HSE06 (relaxed in HSE06) predicts that molecular O2 at an interstitial site in a-InGaZnO4 with a reduced density of 5.53 g/cm³ (site beside a cavity, triplet O2 when q = 0, no metal–O bond at either end, n-type limit with EF at the CBM, vs. O2 gas) (remark: a learned potential made the glass; not checked against measurements, and a related check on crystals missed; without dispersion; one site in one model) has a formation energy in charge state 0 of 0.61 eV and a formation energy in charge state -1 of 0.08 eV.
r2SCAN+rVV10//rev-vdW-DF2 predicts that Zn(acac) adsorbed on Pt(111) (acac: acetylacetonate) (remark: the same calculation in rev-vdW-DF2 missed its lab check) has an E_f (vs. Zn(s), CH4(g), H2O(g), H2(g)) of 3.44 eV.
rev-vdW-DF2 gives Rh(C2H4)F5 on Al/Rh-terminated RhAl(110) (remark: this method missed its lab check; some starts fell apart, so it may be short-lived) an E_f (vs. Rh(s), CH4(g), HF(g), H2(g)) of 1.83 eV.
RPBE//rev-vdW-DF2 gives SiH3SiH2_ad on the Si-terminated (112) facet of tetragonal MoSi2 in the presence of 16.9 preadsorbed silicon atoms per nm² (cell cross-section 1.24 nm^2) (remark: the same calculation in rev-vdW-DF2 missed its lab check on clean surfaces; the surface itself rearranges; the layer rearranges into a lower form than its reference; the layer has a lower arrangement that the search missed) a formation energy relative to SiH4(g) and H2(g) of -0.26 eV and a ΔΔE_ads vs. clean surface (positive = weaker binding) of 0.11 eV.
RPBE//rev-vdW-DF2 gives Al(N(CH3)2)2 adsorbed on Al-terminated γ-TiAl(110) (remark: the same calculation in rev-vdW-DF2 missed its lab check) an E_f (vs. Al(s), CH4(g), NH3(g), H2(g)) of 3.02 eV.
r2SCAN+rVV10//rev-vdW-DF2 gives CH3C(N)NCH(CH2)CH2 on Al/Co-terminated CoAl(110) (remark: the same calculation in rev-vdW-DF2 missed its lab check; the slab's lower magnetic state isn't used) a ΔEf (vs. CH4(g), NH3(g), H2(g)) of 4.46 eV.
HISS gives interstitial H near the interface of Si3N4 on Si(001) (0.2 Å into the Si from interface 2, bonded to 1 N at charge +1, bonded to 1 Si at charge -1, Fermi level at the VBM of Si, against H2 molecules) (remark: one site in one model; its depth differs with its charge; not checked against measurements) a defect formation energy in charge state +1 of -1.72 eV.
optB88-vdW//rev-vdW-DF2 predicts that NH2NH* on Ru(0001) at an EtCp precoverage of 1.3 nm⁻² (cell cross-section 1.59 nm^2) (remark: the same calculation in rev-vdW-DF2 missed its lab check on clean surfaces) has a formation energy relative to NH3(g) and H2(g) of 0.29 eV.
rev-vdW-DF2 gives CH3N(CH3)CH2CHN(CH3)CH3 on a NiSi(010) surface terminated by both Ni and Si atoms (indexed with b < a < c) (remark: this method missed its lab check) a ΔEf (vs. CH4(g), NH3(g), H2(g)) of 3.88 eV.
HSE predicts that interstitial hydrogen close to the interface between Al2O3 and Al0.25Ga0.75N(0001) (2.4 Å into the amorphous Al2O3 from interface 1, the Ga face, (0001), of Al0.25Ga0.75N against Al2O3, bonded to 1 O at charge +1, bonded to 3 Al at charge -1, Fermi level at the VBM of Al0.25Ga0.75N, against H2 molecules) (remark: one site in one model; its depth differs with its charge; not checked against measurements) has a defect formation energy in charge state +1 of -2.34 eV.
RPBE//rev-vdW-DF2 gives Ta((CH3)3CN)(N(CH3)2)3(NH2) adsorbed on N-terminated ε-TaN(10-11) (remark: the same calculation in rev-vdW-DF2 missed its lab check) an E_f (vs. Ta(s), CH4(g), NH3(g), H2(g)) of 8.68 eV.
rev-vdW-DF2 predicts that Ni(CH3N(CH3)CH2C(CH3)O) adsorbed on Ni(111) (remark: this method missed its lab check) has a reaction energy of formation from solid nickel and the gases CH4, H2O, NH3 and H2 of 4.62 eV.
HSE predicts that chlorine incorporated in place of oxygen in an amorphous oxide of In, Ga and Zn in the atomic ratio 4:1:1 (fourfold oxygen site, In–O bonds of 2.13, 2.18, 2.26 and 2.32 Å before substitution, εF at the CBM, ½Cl2 and ½O2 as references) (remark: a learned potential made the glass; not checked against measurements; one site in one model; may include the glass's own relaxation) has a formation energy in charge state +1 of 1.92 eV.
rev-vdW-DF2 gives CH3CCHC(CH3)O* on Al-terminated RuAl(100) (remark: this method missed its lab check) a ΔEf (vs. CH4(g), H2O(g), H2(g)) of 3.81 eV.
RPBE//rev-vdW-DF2 predicts that SiN(C(CH3)(NCH3))(CH3)/Si-terminated NiSi2(111) (remark: the same calculation in rev-vdW-DF2 missed its lab check) has a formation energy with CH4(g), NH3(g), SiH4(g) and H2(g) as reference species of 5.21 eV.
r2SCAN+rVV10//rev-vdW-DF2 gives SiHCH3 on Co/Si-terminated CoSi2(110) (remark: the same calculation in rev-vdW-DF2 missed its lab check) a ΔEf (vs. CH4(g), SiH4(g), H2(g)) of -0.83 eV.
RPBE//rev-vdW-DF2 gives Me-amd adsorbed on Al/Ni-terminated NiAl(110) precovered with 4.9 CN per nm² (1.64 nm² cell, Me-amd: N,N'-dimethylacetamidinate) (remark: the same calculation in rev-vdW-DF2 missed its lab check on clean surfaces) a ΔEf (vs. CH4(g), NH3(g), H2(g)) of 4.84 eV.
rev-vdW-DF2 predicts that SiHCH3* on Si-terminated Mo5Si3(110) (remark: this method missed its lab check; some starts fell apart, so it may be short-lived) has a ΔEf (vs. CH4(g), SiH4(g), H2(g)) of -0.69 eV.
RPBE//rev-vdW-DF2 predicts that CH3CH2O adsorbed on Rh(111) precovered with 6.0 Cl per nm² (1.01 nm² cell) (remark: the same calculation in rev-vdW-DF2 missed its lab check on clean surfaces) has a ΔEf (vs. CH4(g), H2O(g), H2(g)) of 2.82 eV and a ΔΔE_ads vs. clean surface (positive = weaker binding) of 0.49 eV.
optB88-vdW//rev-vdW-DF2 predicts that CHCCH adsorbed on Si-terminated PtSi(011) (axes b < a < c) (remark: the same calculation in rev-vdW-DF2 missed its lab check) has a formation energy relative to CH4(g) and H2(g) of 3.78 eV.
optB88-vdW//rev-vdW-DF2 predicts that Al(Me-amd) adsorbed on Al-terminated θ-CuAl2(001) precovered with 10.9 Al per nm² (1.46 nm² cell, Me-amd: N,N'-dimethylacetamidinate) (remark: the same calculation in rev-vdW-DF2 missed its lab check on clean surfaces; the surface itself rearranges) has an E_f (vs. Al(s), CH4(g), NH3(g), H2(g)) of 2.30 eV and a ΔΔE_ads vs. clean surface (positive = weaker binding) of -0.13 eV.
HISS gives interstitial O in amorphous In-Zn oxide (In:Zn = 1:1) (at a site where it rests at charge 0 as a peroxide ion, with O bonded to Zn at 2.08 Å, In at 2.18 Å, and O bonded to Zn at 1.96 Å, In at 2.19 Å, Zn at 2.36 Å, Fermi level at the conduction band minimum, against ½O2) (remark: a learned potential made the glass; not checked against measurements, and a related check on crystals missed; a single hole may be bound too weakly; one site in one model) a formation energy in charge state -1 of 0.58 eV.
rev-vdW-DF2 gives cyclo-C(CHCH2)CHCH(O)CHCHCH_ads at the Mo(111) surface (remark: this method missed its lab check) a ΔEf (vs. CH4(g), H2O(g), H2(g)) of 5.61 eV.
HSE gives interstitial H in amorphous Ga-Zn oxide (Ga:Zn = 1:5) (mean over 18 sites with 2 Zn around the site, Fermi level at the conduction band minimum, against ½H2) (remark: a learned potential made the glass; not checked against measurements) a formation energy E_f of the -1 charge state (-1 state restricted to the hydride) of 0.51 eV.